TASK predicts that PbMgSn3Se2Te3 (Amm2) has a calculated smallest direct gap of 0.711 eV.
DFT-LDA predicts that a freestanding sheet of Pb5CdO6 (on the lattice of CdSn5O6) has a calculated smallest direct gap of 2.336 eV.
r2SCAN meta-GGA gives WPt5 (P-62m) a formation energy of -0.17 eV/atom.
r2SCAN meta-GGA gives AlAg4Ca5 (P4/mmm, No. 123) a volume of 25.2 Å³/atom.
PET-OMat-S (machine-learned potential) gives Hf8FeCoZn2 (I4/mmm) a formation energy of -0.20 eV/atom.
PBEsol+D3(BJ) predicts that 36H-SiC (P3m1) has a calculated smallest direct gap of 2.824 eV. In experiments on SiC (3C, F-43m), the smallest direct gap is 6.0 eV (298 K).
DFT (PBEsol) predicts that SmFe2C2 (I4/mmm) (-1.5% biaxial strain in the (100) plane) has a lattice constant c of 9.725 Å, a density of 8.430 g/cm³, a mean distance to the nearest neighbour of 2.086 Å, a shortest distance from Fe to its first shell of neighbours of 1.887 Å, a longest distance from Fe to its first shell of neighbours of 1.912 Å and a strain normal to the (100) plane of 0.770 %.
HSE06 hybrid DFT predicts that Ru4IrNiAl6 (P4mm) (remark: doubtful: it includes the strain energy of another functional's geometry) has a formation energy of -0.92 eV/atom.